Computed values

intermetallic Zr₃Ni₃Ga₈ (C2/m, No. 12) by r2SCAN meta-GGA => imaginary part of the interband dielectric function at 3 eV 20, imaginary part of the interband dielectric function at 5 eV 12
intermetallic FeCo₂Ir (P4/mmm, No. 123) by r2SCAN meta-GGA => imaginary part of the interband dielectric function at 0.5 eV 39, imaginary part of the interband dielectric function at 0.75 eV 36, imaginary part of the interband dielectric function at 1 eV 39, imaginary part of the interband dielectric function at 1.25 eV 41, imaginary part of the interband dielectric function at 1.5 eV 34, imaginary part of the interband dielectric function at 2 eV 28
intermetallic Y₅ScIr₆ (Cmmm, No. 65) by r2SCAN meta-GGA => imaginary part of the interband dielectric function at 0.5 eV 92, imaginary part of the interband dielectric function at 0.75 eV 71, imaginary part of the interband dielectric function at 1 eV 41, imaginary part of the interband dielectric function at 1.25 eV 26, imaginary part of the interband dielectric function at 1.5 eV 18, imaginary part of the interband dielectric function at 2 eV 9.4
titanium nickel phosphide TiNiP (P2₁/m, No. 11) by r2SCAN meta-GGA => imaginary part of the interband dielectric function at 3 eV 15, imaginary part of the interband dielectric function at 5 eV 8.1
intermetallic Hf₃Zn₄Al₂ (C2/m, No. 12) by r2SCAN meta-GGA => imaginary part of the interband dielectric function at 3 eV 14, imaginary part of the interband dielectric function at 5 eV 12
Sc2Pt5Zn (Pbam) by r2SCAN meta-GGA => imaginary part of the interband dielectric function at 3 eV 19, imaginary part of the interband dielectric function at 5 eV 9.1
lithium barium aluminum silicide LiBa₂AlSi₂ (Ibam, No. 72) by r2SCAN meta-GGA => imaginary part of the interband dielectric function at 3 eV 14, imaginary part of the interband dielectric function at 5 eV 5.9
AuCu3-type YPt₃ by r2SCAN meta-GGA => imaginary part of the interband dielectric function at 3 eV 16, imaginary part of the interband dielectric function at 5 eV 11
intermetallic BaLa₂Mg (P4mm, No. 99) by r2SCAN meta-GGA => imaginary part of the interband dielectric function at 0.5 eV 76, imaginary part of the interband dielectric function at 0.75 eV 62, imaginary part of the interband dielectric function at 1 eV 43, imaginary part of the interband dielectric function at 1.25 eV 29, imaginary part of the interband dielectric function at 1.5 eV 22, imaginary part of the interband dielectric function at 2 eV 15
Sc4Bi2PSe (P2/m) by r2SCAN meta-GGA => imaginary part of the interband dielectric function at 3 eV 12, imaginary part of the interband dielectric function at 5 eV 8.6
intermetallic Ti₂MnGa (P4/mmm, No. 123) by r2SCAN meta-GGA => imaginary part of the interband dielectric function at 3 eV 28, imaginary part of the interband dielectric function at 5 eV 9.2
palladium gold antimonide Pd₆AuSb (P4/mmm, No. 123) by r2SCAN meta-GGA => imaginary part of the interband dielectric function at 0.5 eV 76, imaginary part of the interband dielectric function at 0.75 eV 66, imaginary part of the interband dielectric function at 1 eV 46, imaginary part of the interband dielectric function at 1.25 eV 32, imaginary part of the interband dielectric function at 1.5 eV 26, imaginary part of the interband dielectric function at 2 eV 18
magnesium zirconium iridium boride MgZr₂Ir₅B₂ (P4/mbm, No. 127) by r2SCAN meta-GGA => imaginary part of the interband dielectric function at 3 eV 17, imaginary part of the interband dielectric function at 5 eV 12
intermetallic ScZr₂Rh (Immm, No. 71) by r2SCAN meta-GGA => imaginary part of the interband dielectric function at 0.5 eV 56, imaginary part of the interband dielectric function at 0.75 eV 47, imaginary part of the interband dielectric function at 1 eV 40, imaginary part of the interband dielectric function at 1.25 eV 29, imaginary part of the interband dielectric function at 1.5 eV 26, imaginary part of the interband dielectric function at 2 eV 23
intermetallic CuZnIn₂ (Amm2, No. 38) by r2SCAN meta-GGA => imaginary part of the interband dielectric function at 3 eV 7.4, imaginary part of the interband dielectric function at 5 eV 2.6
MgAg4Zn3 (P4/mmm) by r2SCAN meta-GGA => imaginary part of the interband dielectric function at 0.5 eV 30, imaginary part of the interband dielectric function at 0.75 eV 7.4, imaginary part of the interband dielectric function at 1 eV 3.0, imaginary part of the interband dielectric function at 1.25 eV 1.6, imaginary part of the interband dielectric function at 1.5 eV 0.97, imaginary part of the interband dielectric function at 2 eV 3.8
BaRu₂BP (I4mm, No. 107) by r2SCAN meta-GGA => imaginary part of the interband dielectric function at 3 eV 10, imaginary part of the interband dielectric function at 5 eV 5.1
hafnium tin nitride Hf₃SnN₂ (P6₃/mmc, No. 194) by r2SCAN meta-GGA => imaginary part of the interband dielectric function at 3 eV 12, imaginary part of the interband dielectric function at 5 eV 6.2
TaPd9Zn2 (P4/mmm) by r2SCAN meta-GGA => imaginary part of the interband dielectric function at 3 eV 14, imaginary part of the interband dielectric function at 5 eV 5.9
barium indium niobium oxide Ba₄InNb₃O₁₂ (Im3̄m, No. 229) by r2SCAN meta-GGA => imaginary part of the interband dielectric function at 3 eV 0.33, imaginary part of the interband dielectric function at 5 eV 4.6
intermetallic CaYGa₃ (Cmcm, No. 63) by r2SCAN meta-GGA => imaginary part of the interband dielectric function at 0.5 eV 30, imaginary part of the interband dielectric function at 0.75 eV 23, imaginary part of the interband dielectric function at 1 eV 22, imaginary part of the interband dielectric function at 1.25 eV 22, imaginary part of the interband dielectric function at 1.5 eV 21, imaginary part of the interband dielectric function at 2 eV 17
intermetallic Zr₄ZnGa (P4/mcc, No. 124) by r2SCAN meta-GGA => imaginary part of the interband dielectric function at 3 eV 12, imaginary part of the interband dielectric function at 5 eV 7.8
Mg2GaAs (R-3m) by r2SCAN meta-GGA => imaginary part of the interband dielectric function at 0.5 eV 0.48, imaginary part of the interband dielectric function at 0.75 eV 0.69, imaginary part of the interband dielectric function at 1 eV 3.6, imaginary part of the interband dielectric function at 1.25 eV 6.9, imaginary part of the interband dielectric function at 1.5 eV 12, imaginary part of the interband dielectric function at 2 eV 7.4
HfPdSn (P63mc) by r2SCAN meta-GGA => imaginary part of the interband dielectric function at 0.5 eV 0.01, imaginary part of the interband dielectric function at 0.75 eV 4.2, imaginary part of the interband dielectric function at 1 eV 30, imaginary part of the interband dielectric function at 1.25 eV 19, imaginary part of the interband dielectric function at 1.5 eV 12, imaginary part of the interband dielectric function at 2 eV 22
intermetallic La₄PdIn₃ (P4/mmm, No. 123) by r2SCAN meta-GGA => imaginary part of the interband dielectric function at 0.5 eV 51, imaginary part of the interband dielectric function at 0.75 eV 41, imaginary part of the interband dielectric function at 1 eV 34, imaginary part of the interband dielectric function at 1.25 eV 28, imaginary part of the interband dielectric function at 1.5 eV 24, imaginary part of the interband dielectric function at 2 eV 22
La₄PS₃ (I4/mmm, No. 139) by r2SCAN+rVV10 => imaginary part of the interband dielectric function at 0.5 eV 6.5, imaginary part of the interband dielectric function at 0.75 eV 1.6, imaginary part of the interband dielectric function at 1 eV 1.0, imaginary part of the interband dielectric function at 1.25 eV 0.95, imaginary part of the interband dielectric function at 1.5 eV 0.82, imaginary part of the interband dielectric function at 2 eV 1.2
titanium zinc gallium carbide Ti₄ZnGaC₂ (P6̄m2, No. 187) by r2SCAN meta-GGA => imaginary part of the interband dielectric function at 0.5 eV 34, imaginary part of the interband dielectric function at 0.75 eV 31, imaginary part of the interband dielectric function at 1 eV 30, imaginary part of the interband dielectric function at 1.25 eV 22, imaginary part of the interband dielectric function at 1.5 eV 20, imaginary part of the interband dielectric function at 2 eV 14
gold phosphide AuP₂ (C2/c, No. 15) by r2SCAN meta-GGA => imaginary part of the interband dielectric function at 0.5 eV 35, imaginary part of the interband dielectric function at 0.75 eV 21, imaginary part of the interband dielectric function at 1 eV 15, imaginary part of the interband dielectric function at 1.25 eV 8.7, imaginary part of the interband dielectric function at 1.5 eV 6.2, imaginary part of the interband dielectric function at 2 eV 7.5
CaZn2Al2 (I4/mmm) by r2SCAN meta-GGA => imaginary part of the interband dielectric function at 0.5 eV 25, imaginary part of the interband dielectric function at 0.75 eV 23, imaginary part of the interband dielectric function at 1 eV 12, imaginary part of the interband dielectric function at 1.25 eV 10, imaginary part of the interband dielectric function at 1.5 eV 9.8, imaginary part of the interband dielectric function at 2 eV 23
intermetallic Ni₂PtZn (I4̄m2, No. 119) by r2SCAN meta-GGA => imaginary part of the interband dielectric function at 3 eV 10, imaginary part of the interband dielectric function at 5 eV 5.6
intermetallic LaPd₂AlSn (P4/nmm, No. 129) by r2SCAN meta-GGA => imaginary part of the interband dielectric function at 3 eV 7.7, imaginary part of the interband dielectric function at 5 eV 7.5
intermetallic Ba₃PdAu (C2/m, No. 12) by r2SCAN meta-GGA => imaginary part of the interband dielectric function at 0.5 eV 41, imaginary part of the interband dielectric function at 0.75 eV 40, imaginary part of the interband dielectric function at 1 eV 26, imaginary part of the interband dielectric function at 1.25 eV 18, imaginary part of the interband dielectric function at 1.5 eV 10, imaginary part of the interband dielectric function at 2 eV 7.9